First-principles data

Co2Ni2As3P (space group Pmm2, #25) | PBEsol | mean distance from P to its 6 nearest neighbours: 2.325 Å
Bi4PO4Cl (space group C2/m), (010) surface, 5.8 Å film | PBE | surface energy: 0.54 J/m2
LaGe2NbO8 (space group I-4m2) | r²SCAN (remark: doubtful) | hole mass (harmonic mean over directions): 0.856 m_e
HfOTe (space group P3m1), (11-20) surface, 7.1 Å film | optB88-vdW (remark: doubtful: it includes the strain energy of another functional's geometry) | surface energy: 0.38 J/m2
ZrB12 (space group Fm-3m, #225), (0 0 1) surface, film thickness 3.7 Å | MACE-MPA-0 (machine-learned potential) | surface energy: 3.32 J/m2
InAlBAs3 (space group P3m1, #156), (11-20) surface, film thickness 5.9 Å | WC (remark: doubtful: it includes the strain energy of another functional's geometry) | surface energy: 0.41 J/m2
Sn2Si3GeN8 (space group Pm, #6) | PET-MAD-S 1.6 (machine-learned potential) | formation energy: -0.48 eV/atom
HfSSe (space group C2/m) | r2SCAN+D3(BJ) (remark: doubtful) | electron effective mass: 0.50 m_e
LiBiO3 (space group R-3) | r²SCAN | hole mass (harmonic mean over directions): 2.845 m_e
RhAl3 (space group P4/mmm, #123), (1 1 0) surface, film thickness 6.1 Å | PBE | mean distance to the nearest neighbour: 2.616 Å | distance between the film's outermost nuclei: 4.182 Å | shortest distance between two atoms: 2.545 Å
KTl2Bi (space group Fm-3m, #225), (1 1 0) surface, film thickness 11.5 Å | revPBE | calculated band gap: 0.00 eV
Ca2InN (space group Cmcm) | WC | density of states within about 0.4 eV of the Fermi level: 0.273 states/eV per atom
GeBi2Te4 (space group R-3m) | rev-vdW-DF2 | formation energy: -0.19 eV/atom [lab value: formation enthalpy -149.8 kJ/mol (298 K, EMF)]
hexagonal InGaO3 (space group P63/mmc), (10-10) surface, 5.7 Å film | LDA | electron affinity: 5.19 eV
CuCrO2 (space group C2/m, #12), neutral vacancy on the Cu sublattice, 32-atom simulation cell | PBEsol | mean outward shift of the defect site's first shell of neighbours: 0.059 Å | largest shift of a host atom: 0.099 Å
Ni, (111) film, about 12 Å thick, with Cu for the outermost Ni | PBEsol | density of states within about 0.2 eV of the Fermi level: 1.317 states/eV per atom | spin polarisation near the Fermi level: -69.44 % | largest spin moment on one atom: 0.671 μB
YLuTa2O8 (space group P2) | HSE06@PBE | calculated widest gap near the Fermi level: 6.090 eV | calculated gap between filled and empty levels: 6.090 eV
In3Ga2P3As2 (space group Cm) | PBE | mean distance from Ga to its 4 nearest neighbours: 2.460 Å
cubic SiP2, (0 0 1) surface, film thickness 5.7 Å | r²SCAN | density of states within about 0.2 eV of the Fermi level: 0.081 states/eV per atom
In2YAlN4 (space group P3m1, #156) | PBEsol | volume: 14.8 Å³/atom
InGaMgO4 (space group R3m, #160), neutral vacancy on the O sublattice (next to 3 In and 1 Mg), 28-atom simulation cell | PBEsol | mean outward shift of the defect site's first shell of neighbours: -0.011 Å | largest shift of a host atom: 0.074 Å
TaPbS2 (space group P63/mmc), Nb substituting for Ta, 25% Nb | PBEsol (remark: doubtful: differences from other cells or methods may come from unequal k-meshes, smearings or other settings) | density of states within about 0.4 eV of the Fermi level: 0.331 states/eV per atom
IrPt (space group Pmmn, #59), (0 1 0) surface, film thickness 5.8 Å | PBE (remark: doubtful: it includes the strain energy of another functional's geometry) | surface energy: 2.32 J/m2
WGeSi (space group Cmcm, #63), (0 1 0) surface, film thickness 4.0 Å | PW91 | density of states within about 0.2 eV of the Fermi level: 0.402 states/eV per atom
body-centered cubic K, (0 0 1) surface, film thickness 10.4 Å | r²SCAN | work function: 2.25 eV [lab value: K (Im-3m): work function 2.2 eV (approximate value, photoelectric)]
hcp Co, (0001) surface, film thickness 14.1 Å | MACE-MPA-0 (machine-learned potential) | surface energy: 2.27 J/m2 [lab value: Co (β (HCP), P63/mmc): mean surface energy 2.1 J/m²]
Hf2SnTe6 (space group P-3m1, #164), Bi replacing Sn, substitution level 1/4 | PET-OMat-S (machine-learned potential) (remark: doubtful: it includes the strain energy of another functional's geometry) | substitution energy: 0.44 eV
RbFeCl3 (space group P6_3/mmc, #194) | PBEsol+U | magnetic moment: 0.80 μB/atom
WMo2 (space group P-3m1, #164), (10-10) surface, film thickness 11.5 Å | LDA | density of states within about 0.2 eV of the Fermi level: 0.691 states/eV per atom
LiBC5 (space group Amm2), neutral B interstitial, 28-atom cell, from the pure elements | PET-OMat-S (machine-learned potential) | formation energy: 3.54 eV
ZrCo6Si4Ge2 (space group P3m1, #156) | r2SCAN+rVV10 (remark: doubtful: it includes the strain energy of another functional's geometry) | formation energy: -0.41 eV/atom
Mg2TiGeO6 (space group R3) | MS2 (remark: doubtful: it includes the strain energy of another functional's geometry) | energy of mixing from MgTiO3 and MgGeO3 in the R-3 structure: 24.97 meV/atom